First-principles data

| crystal | space group | theory | E_f [eV atom⁻¹] |
|---|---|---|---|
| Ga2InSc4N7 | I4mm | PET-OMAD-S (machine-learned potential) | -1.2 |